Calculations on Al on the Ge site in GeHf2 in I4/mcm (1 in every 8 substituted) with DFT-r2SCAN yield a substitution energy of 0.98 eV.